Within r²SCAN, a (311)-oriented surface of titanium(IV) carbide (Fm-3m, #225) (relaxed 1×1 slab with C and Ti terminations, thickness 15.7 Å, interlayer spacing at the cut 0.65 Å, C-terminated side, Ti at a depth of 0.32 Å from the outermost atom) (remark: may depend on the slab's thickness; r2SCAN probably overstates the clean faces' magnetism) is found to have an outward relaxation relative to the bulk-terminated position of -0.04 Å, a magnitude of the lateral shift from the unrelaxed bulk position of 0.24 Å, a Bader effective charge Q of 1.52 e, a shortest titanium-carbon distance of 2.036 Å and an atomic magnetic moment of 0.00 μ_B.
A (110)-oriented surface of titanium(III) nitride (Fm-3m, #225) (16.5 Å thick slab, relaxed (1×1) surface cell, cleaved between planes 1.50 Å apart, both surfaces terminated by Ti and N, Ti atom 1.35 Å below the topmost atom) was studied in r²SCAN (remark: r2SCAN probably overstates the clean faces' magnetism), where its outward relaxation relative to the bulk-terminated position equals 0.10 Å, its magnitude of the lateral shift from the unrelaxed bulk position equals 0.00 Å, its Bader effective charge Q equals 1.85 e and its shortest titanium-nitrogen distance equals 2.015 Å.